Calculated properties

* monoclinic V$_{3}$Al$_{2}$GaO$_{12}$ [C2, monoclinic]: HSE computed VBM–CBM gap 5.24 eV
* orthorhombic NiBa$_{3}$Te$_{4}$ [Cmcm, orthorhombic]: r²SCAN computed VBM–CBM gap 0.00 eV
* tetragonal Ir$_{5}$TaTh$_{2}$O$_{2}$ [I4/mmm, tetragonal]: r²SCAN computed VBM–CBM gap 0.00 eV
* monoclinic BP$_{3}$N$_{6}$ [C2, monoclinic]: HSE computed VBM–CBM gap 3.93 eV
* zinc-blende NiC: r2SCAN+rVV10 computed VBM–CBM gap 0.00 eV
* tetragonal TaHf$_{2}$InO$_{8}$ [I$\bar{4}$2m, tetragonal]: HSE computed VBM–CBM gap 4.56 eV
* CsBa2Au2Bi [P-3m1]: r2SCAN+rVV10 computed VBM–CBM gap 0.00 eV
* defect chalcopyrite Ga$_{2}$CdTe$_{4}$: HSEsol computed VBM–CBM gap 1.95 eV